Simulation summary

crystal & space group & case & theory & remark & result \\
\hline
Ba2O13Ti6 & C2/m & diffusion of interstitial barium, ion charge: 2, path: the easiest & HSE06 on a learned potential's paths & - & E_m 2.47 eV \\
CoNb2O9Sr3(201) surface & C2/m & Sr3O3-terminated, with CoNb2O6 beneath and, on the other side, CoNb2O6-terminated, with Sr3O3 beneath & r2SCAN+U & - & mean surface energy γ 1.20 J m⁻²; filled surface-state level above E_v 0.13 eV; mean direction-averaged surface stress (tensile positive) 1.7 N/m \\
H6HfK2 & P-62m & substitutional cobalt impurity at the hafnium site (CoHf) & HSE & further charges may be stable & triple donor level (+2/+3) above E_v 0.52 eV; triple donor level (+2/+3) below E_c 4.36 eV; double donor level (+1/+2) above E_v 1.09 eV; double donor level (+1/+2) below E_c 3.79 eV; donor level (0/+1) above E_v 2.79 eV; donor level (0/+1) below E_c 2.10 eV \\
fluorite-type BaF2 & - & substitutional sulfur impurity at the fluorine site (SF) & HSE & further charges may be stable & triple donor level (+2/+3) above E_v 2.55 eV; triple donor level (+2/+3) below E_c 6.21 eV; double donor level (+1/+2) above E_v 2.74 eV; double donor level (+1/+2) below E_c 6.03 eV; donor level (0/+1) above E_v 3.66 eV; donor level (0/+1) below E_c 5.11 eV \\
AlCa2MoO6(001) surface & P21/c & terminated by half a layer of Ca2O2, with 2 O beneath, from the bulk band edges & HSE & - & electron affinity χ 1.61 eV \\
W5Si3-type Cr5Si3(101) surface & - & Cr-terminated, with Si beneath & r²SCAN & - & electron work function 4.42 eV \\
gamma-Ge3N4(111) surface & Fd-3m & terminated by half a layer of Ge, with 4 N beneath, from the bulk band edges & HSE & - & electron affinity χ 2.98 eV \\
AgMnO4 & P21/c & substitutional strontium impurity at the silver site (SrAg) & r2SCAN with HSE06 band edges & - & unpaired-electron count n_unp at a net charge of +1 0.00; unpaired-electron count n_unp at a net charge of 0 1 \\
BiCuGdO4 & I4mm & - & r2SCAN+rVV10 & - & calculated direct gap E_g^dir 0.84 eV; bandgap calculated with spin–orbit coupling (SOC) 0.25 eV \\
BaF6Ge & R-3m & substitutional chromium impurity at the germanium site (CrGe) & DD-RSH-CAM & - & double donor level (+1/+2) above E_v 1.19 eV; double donor level (+1/+2) below E_c 11.70 eV; donor level (0/+1) above E_v 2.27 eV; donor level (0/+1) below E_c 10.62 eV; acceptor level (-1/0) above E_v 5.43 eV; acceptor level (-1/0) below E_c 7.46 eV \\
NO3PSr2 & Pnma & oxygen-site vacancy (VO), on the 8d position, fractional coordinates 0.23, 0.53, 0.33 & r2SCAN with HSE06 band edges & further charges may be stable & emission bandwidth at 300 K for electron capture by a center of charge +1 0.79 eV \\
AsMnNi(0001) surface & P-62m & Mn3As-terminated, with Ni3As2 beneath and, on the other side, Ni3As2-terminated, with Mn3As beneath & r²SCAN & - & mean surface energy γ 1.32 J m⁻²; mean direction-averaged surface stress (tensile positive) 1.6 N/m \\
MgO10P2Ti2 & P21/c & substitutional lithium impurity at the magnesium site (LiMg) & DD-RSH-CAM & further charges may be stable & acceptor level (-1/0) above E_v 2.60 eV; acceptor level (-1/0) below E_c 4.55 eV \\
BaSe2 & C2/c & selenium-site vacancy (VSe) & DD-RSH-CAM & - & transition level (-2/0) above E_v 1.65 eV; transition level (-2/0) below E_c 0.34 eV \\
wolframite-type MgMoO4(010) surface & - & terminated by 2 O, with Mg beneath & r²SCAN & - & Δz of surface O (positive away from the slab center) 0.03 angstrom \\
Te3Th & P21/m & - & HSE & - & calculated monolayer band gap 1.33 eV \\
FO3PSr(010) surface & P21/c & O-terminated, with O beneath & r²SCAN & - & calculated surface electronic gap 5.79 eV \\
O5Se2Zn(010) surface & Pbcn & ZnO3-terminated, with 2 Se beneath & r²SCAN & - & Δz of surface O (positive away from the slab center) 0.10 angstrom; Δz of surface Zn (positive away from the slab center) -0.30 angstrom \\
3C-CSi & F-43m & hydrogen–hydrogen complex (H_i–H_i) & HSE & - & total magnetisation (charge state +2) 0 Bohr magnetons; total magnetisation (charge state 0) 0 Bohr magnetons \\
scheelite-type KO4Re(101) surface & - & K-terminated, with O beneath & r²SCAN & - & direction-averaged surface stress (tensile positive) 0.0 N/m \\
AgSb2F12 & P-1 & (100) surface, ending in F over 2 F, from the bulk band edges & r2SCAN+rVV10 & - & electron affinity χ 8.97 eV \\
Ruddlesden-Popper O4Sr2Ti(001) surface & I4/mmm & O-terminated, with Sr beneath & r²SCAN & - & Δz of surface O (positive away from the slab center) -0.02 angstrom \\
S3Zr & Cmcm & substitutional arsenic impurity at the sulfur site (AsS), Wyckoff position 8g (0.2, 0.91, 0.25) & HSE & - & triple donor level (+2/+3) above E_v 0.26 eV; triple donor level (+2/+3) below E_c 1.57 eV; double donor level (+1/+2) above E_v 0.35 eV; double donor level (+1/+2) below E_c 1.48 eV; donor level (0/+1) above E_v 0.82 eV; donor level (0/+1) below E_c 1.00 eV \\
O9S2Zn3 & P21/m & substitutional copper impurity at the zinc site (CuZn), Wyckoff position 2a (0, 0, 0) & HSE & - & donor level (0/+1) above E_v 0.04 eV; donor level (0/+1) below E_c 5.58 eV; acceptor level (-1/0) above E_v 3.78 eV; acceptor level (-1/0) below E_c 1.84 eV \\
As3Ir(100) surface & Im-3 & terminated by half a layer of As, with As and Ir beneath, from the bulk band edges & r²SCAN & - & electron affinity χ 4.24 eV \\
Br8In2RbTa & P2/m & - & r2SCAN+rVV10 & - & V/N 34.1 Å3/atom \\
BaF6Hf & Cmme & interstitial hafnium (Hf_i) & r2SCAN with HSE06 band edges & further charges may be stable & unpaired-electron count n_unp at a net charge of +4 0.00; unpaired-electron count n_unp at a net charge of +3 1; unpaired-electron count n_unp at a net charge of +2 0.00; unpaired-electron count n_unp at a net charge of +1 1 \\
CuNi(012) surface & Pmmn & CuNi-terminated, with CuNi beneath & r²SCAN & - & electron work function 4.95 eV \\
CuRh4Sc3(10-11) surface & R-3m & terminated by half a layer of Cu, with Rh beneath & r²SCAN & - & surface formation energy 2.01 J m⁻² \\
Bi2O2Se3Sr2 & C2/m & interstitial hydrogen (H_i), growth conditions giving the lowest defect formation energy & r2SCAN with HSE06 band edges & - & energy of formation for net charge +1 with the electron chemical potential at the VBM -0.02 eV; energy of formation for net charge -1 with the electron chemical potential at the VBM 2.53 eV \\
BaCa2MgSi2O8 & P-3 & - & r²SCAN & - & energy above the hull (EAH) 0.0 meV/atom; cohesive energy (E_coh) 6.12 eV atom⁻¹; density 4.08 g/cc \\
As2O7Ti & C2/c & interstitial oxygen (O_i) & r2SCAN with HSE06 band edges & - & ZPL (e⁻ capture at q = -1) 2.30 eV; Franck-Condon shift d_FC for capture of an electron by a center of charge -1 1.56 eV; mean phonon energy ħω for electron capture at q = -1 66 meV; lower bound on the HR factor for electron capture at charge -1 23.7; classical nonradiative multiphonon (NMP) barrier for electron capture in charge state -1 0.09 eV \\